Calculated properties

We ran Eliashberg theory (on r2SCAN's linear response, with PBEsol's spin-orbit correction) on La2ThSc3Bi4Sb2 (space group C2/m) (spin-orbit: if heavy) and found that its Tc (iso. Eliashberg, r2SCAN, incl. any SOC correction) is 0.0 K, its Tc (anisotropic Eliashberg, r2SCAN, any SOC correction included) is 0.0 K, its electron-phonon coupling strength from r²SCAN with any correction for spin-orbit interaction is 0.15, its Allen-Dynes logarithmic average frequency ωln (r2SCAN, any SOC correction included) is 12.9 meV, its Sommerfeld coefficient γ (r2SCAN, SOC-corrected where applicable) is 9.32 mJ/(mol K²) and its electron–phonon coupling constant times mean square phonon energy is 36 meV².
When La3Ac4Te8 (space group I4/mmm) is calculated with r2SCAN+rVV10, the density ρ is 6.84 g/cm3, the energy above the lowest-energy combination of other phases is 37 meV per atom, the cohesion energy is 5.02 eV atom⁻¹ and the N(EF) is 0.45 per eV per atom.
When ordered W0.5Mo0.5TeS (space group Pmma) is calculated with r2SCAN+rVV10, the density ρ is 7.56 g/cm3, the energy above the lowest-energy combination of other phases is 49 meV per atom and the cohesion energy is 4.80 eV atom⁻¹.
When Be8Al2SiO11(BO3)F (space group R3m) is calculated with r²SCAN, the enthalpy of formation is -2.9 eV atom⁻¹.
When wurtzite Ge0.5Si0.5 (temperature: 300) is calculated with HSE, the HSE06 BTE lattice thermal conductivity κL in the best-conducting direction at 300 K is 118.60 W/m-K, the mean lattice contribution to the thermal conductivity at 300 K with all elements monoisotopic (Boltzmann equation, HSE06) is 158.53 W/m-K, the 4-phonon scattering normalised by total scattering for heat-transporting modes at 300 K (phonon Boltzmann equation, HSE06 hybrid DFT) is 11.9 %, the mean free path above which phonons carry half of the heat at 300 K (Boltzmann transport, HSE06) is 761.6 nm, the phonon thermal conductivity along a at 300 K from the BTE with HSE06 force constants is 118.60 W/m-K and the phononic thermal conductivity κph parallel to the crystallographic b axis at 300 K from the BTE at the HSE06 level is 118.60 W/m-K.
When Ni2GaO4 (space group Imma) is calculated with r²SCAN (remark: the magnetic order is undecided), the largest local moment is 1.67 Bohr magnetons, the saturation magnetization is 0.17 T, the unsigned degree of spin polarisation at EF is 99 % and the E(lowest non-FM order) − E(FM) is -7 meV per magnetic atom.
When the Y3Ta3OsIr4PtSb6 (010) surface (space group Pmm2) is calculated with r²SCAN, the work function is 3.6 eV.
We ran r2SCAN+rVV10 on Er15Ga2Si14 (space group Immm) and found that its density ρ is 7.90 g/cm3, its energy above the lowest-energy combination of other phases is 9 meV per atom and its N(EF) is 0.45 per eV per atom.